Calculated properties

With PET-OMat-S (machine-learned potential), we obtain for AuSnSb (P213) a ΔH_f of -0.13 eV per atom.

Calculations on Sr2TiGaN (P4/mmm) with DFT (PBEsol) yield a ΔH_f of -0.54 eV per atom.

Calculations on ordered Zr0.5Hf0.5Ru (Fm-3m) with TM yield a ΔH_f of -0.74 eV per atom.

Calculations on La3Sc2P4As (Immm) with HSE06 hybrid DFT yield a ΔH_f of -1.63 eV per atom.

With HSE06 hybrid DFT, we obtain for Sc2TaRu3Si3 (Amm2) a ΔH_f of -0.99 eV per atom.

Calculations on SrCaCu2As2 (P-3m1) with PET-OMat-S (machine-learned potential) yield a ΔH_f of -0.80 eV per atom.

Calculations on HgZnS2 (Pmn21) with DFT-LDA yield a ΔH_f of -0.55 eV per atom.

Calculations on GaInAl2O6 (P-3m1) with r²SCAN+rVV10 yield a ΔH_f of -2.64 eV per atom.

Calculations on Ca4Zn (I4/mmm) with AM05 yield a ΔH_f of -0.02 eV per atom.

With HSE06 hybrid DFT, we obtain for TiMoCu6 (P4/mmm) (remark: doubtful: it includes the strain energy of another functional's geometry) a ΔH_f of 0.28 eV per atom.

Calculations on Al6N2P2SbAs (P1) with MACE-MPA-0 (machine-learned potential) yield a ΔH_f of -0.59 eV per atom.

Calculations on Pt5Ag3 (R-3m) with optB88-vdW yield a ΔH_f of -0.03 eV per atom.

Calculations on Cs2SiCl5I (I4mm) with DFT (PBEsol) yield a ΔH_f of -1.55 eV per atom.

Calculations on Ge2RuNbO6 (R3) with vdW-DF2 yield a ΔH_f of -1.91 eV per atom.

Calculations on CsAgCdO2 (C2/m) with r2SCAN meta-GGA yield a ΔH_f of -0.83 eV per atom.

Calculations on ordered Mg0.25Cd0.75Te (P-43m) with MACE-MPA-0 (machine-learned potential) yield a ΔH_f of -0.59 eV per atom.

With r2SCAN meta-GGA, we obtain for ordered Na0.5Li0.5S (P-6m2) (remark: doubtful) a ΔH_f of -0.95 eV per atom.

With PET-OMat-S (machine-learned potential), we obtain for K2Li2SeTe (P4mm) a ΔH_f of -1.15 eV per atom.

Calculations on Ti2NbMo5 (C2/m) with HSE06 hybrid DFT yield a ΔH_f of -0.06 eV per atom.

With DFT (PBEsol), we obtain for InGa2N3 (Imm2) a ΔH_f of -0.36 eV per atom.

With r2SCAN meta-GGA, we obtain for K4CdP2 (R-3m) a ΔH_f of -0.47 eV per atom.

With MS-PBEl, we obtain for TiTa3Si2 (Fmm2) (remark: doubtful: it includes the strain energy of another functional's geometry) a ΔH_f of -0.56 eV per atom.

With DFT (PBEsol), we obtain for V3Ge (P4/mmm) a ΔH_f of -0.29 eV per atom. When V3Ge (cubic, Pm-3n) is measured, the formation enthalpy is -141.2 kJ/mol (298 K).

Calculations on K3TaTe4 (I-43m) with SCAN+rVV10 yield a ΔH_f of -0.85 eV per atom.

With MS1, we obtain for ReGe (P213) a ΔH_f of 0.11 eV per atom.

With HSE06 hybrid DFT, we obtain for LiICl2 (P63/mmc) a ΔH_f of -1.02 eV per atom.

With TM, we obtain for LiZrIrSi (F-43m) a ΔH_f of -0.83 eV per atom.

With rVV10, we obtain for K2CN2 (C2/m) (remark: doubtful: it includes the strain energy of another functional's geometry) a ΔH_f of -0.62 eV per atom.

With HSE06 hybrid DFT, we obtain for half-Heusler LaPdBi (remark: doubtful: it includes the strain energy of another functional's geometry) a ΔH_f of -1.25 eV per atom.

Calculations on SrZnSi3 (I4mm) with DFT (PBEsol) yield a ΔH_f of -0.24 eV per atom.

Calculations on LaAu5 (P6/mmm) with PET-OMat-S (machine-learned potential) yield a ΔH_f of -0.48 eV per atom.

With TM, we obtain for Sc2Zr2Cd (I4/mmm) (remark: doubtful: it includes the strain energy of another functional's geometry) a ΔH_f of -0.12 eV per atom.